r²SCAN predicts that HgCdSTe (space group R3m) has a formation enthalpy of -0.36 eV atom⁻¹. GGA-PBEsol predicts that half-Heusler VCoSn (space group F-43m) has a formation enthalpy of -0.19 eV atom⁻¹. SevenNet-l3i5 (machine-learned potential) gives the rubidium indium bromide Rb2InBr5 (space group P4/mmm) a formation enthalpy of -1.41 eV atom⁻¹. GGA-PBEsol gives Ta4AuC2S (space group P-6m2) a formation enthalpy of -0.68 eV atom⁻¹.